Computed values

monoclinic gallium titanium oxide (Ga$_{4}$TiO$_{8}$) [C2/m], conduction electrons by r2SCAN + SOC -> Seebeck coefficient (1e+18 cm⁻³ doping, 300 K) -622 μV/K, Seebeck coefficient (1e+19 cm⁻³ doping, 300 K) -426 μV/K, Seebeck coefficient (1e+20 cm⁻³ doping, 300 K) -245 μV/K, Seebeck coefficient (1e+21 cm⁻³ doping, 300 K) -87 μV/K
monoclinic H$_{2}$O$_{4}$PTl [P2$_{1}$/c], conduction electrons by HSE06 + SOC -> Seebeck coefficient (1e+18 cm⁻³ doping, 300 K) -584 μV/K, Seebeck coefficient (1e+19 cm⁻³ doping, 300 K) -385 μV/K, Seebeck coefficient (1e+20 cm⁻³ doping, 300 K) -189 μV/K, Seebeck coefficient (1e+21 cm⁻³ doping, 300 K) -37 μV/K
monoclinic potassium zinc bromide (K$_{2}$ZnBr$_{4}$) [P2$_{1}$], conduction electrons by r2SCAN + SOC -> Seebeck coefficient (1e+18 cm⁻³ doping, 300 K) -377 μV/K, Seebeck coefficient (1e+19 cm⁻³ doping, 300 K) -189 μV/K, Seebeck coefficient (1e+20 cm⁻³ doping, 300 K) -57 μV/K
orthorhombic cobalt antimonide (CoSb$_{2}$) [Pnnm], holes in the valence band by HSE06 + SOC -> Seebeck coefficient (1e+18 cm⁻³ doping, 300 K) 0 μV/K, Seebeck coefficient (1e+19 cm⁻³ doping, 300 K) 0 μV/K, Seebeck coefficient (1e+20 cm⁻³ doping, 300 K) 0 μV/K, Seebeck coefficient (1e+21 cm⁻³ doping, 300 K) 1 μV/K
monoclinic zinc aluminum oxide (ZnAl$_{4}$O$_{7}$) [C2/c], holes in the valence band by r2SCAN + SOC (remark: The holes are so heavy that they may hop rather than move in bands, which the calculation assumes) -> Seebeck coefficient (1e+18 cm⁻³ doping, 300 K) 791 μV/K, Seebeck coefficient (1e+19 cm⁻³ doping, 300 K) 593 μV/K, Seebeck coefficient (1e+20 cm⁻³ doping, 300 K) 395 μV/K, Seebeck coefficient (1e+21 cm⁻³ doping, 300 K) 200 μV/K
hexagonal ErCuPb intermetallic [P6$_{3}$mc], conduction electrons by DFT-HSE06 -> Seebeck coefficient (1e+18 cm⁻³ doping, 300 K) -10 μV/K, Seebeck coefficient (1e+19 cm⁻³ doping, 300 K) -10 μV/K, Seebeck coefficient (1e+20 cm⁻³ doping, 300 K) -10 μV/K, Seebeck coefficient (1e+21 cm⁻³ doping, 300 K) -10 μV/K
tetragonal ordered In$_{0.5}$Al$_{0.5}$Te [I4/mcm], holes in the valence band by r2SCAN + SOC (remark: The undoped crystal's own electrons and holes change the coefficient by 10 μV/K or more up to 10¹⁹ per cm³ at 300 K, up to 10¹⁹ at 600 K and up to 10²⁰ at 900 K, and the second set's often at heavier doping and lower temperature too. Those values hang on the gap, and on giving electrons and holes the same relaxation time. r2SCAN usually makes a gap too narrow. HSE06 gives these bands a gap of 0.18 eV) -> Seebeck coefficient (1e+18 cm⁻³ doping, 300 K) 106 μV/K, Seebeck coefficient (1e+19 cm⁻³ doping, 300 K) 212 μV/K, Seebeck coefficient (1e+20 cm⁻³ doping, 300 K) 89 μV/K, Seebeck coefficient (1e+21 cm⁻³ doping, 300 K) 17 μV/K
cubic B$_{6}$O$_{12}$SeZn$_{4}$ [I$\bar{4}$3m], conduction electrons by HSE06 + SOC -> Seebeck coefficient (1e+18 cm⁻³ doping, 300 K) -399 μV/K, Seebeck coefficient (1e+19 cm⁻³ doping, 300 K) -209 μV/K, Seebeck coefficient (1e+20 cm⁻³ doping, 300 K) -67 μV/K